Computed values

Formula  Space group  Case  Method  Nearest-neighbor distance averaged over all atoms [Å]  Average of the 6 shortest interatomic distances from the S site [Å]
cubic calcium sulfide  Fm-3m  using the CaSe cell parameters  GGA-PBE  2.982  2.982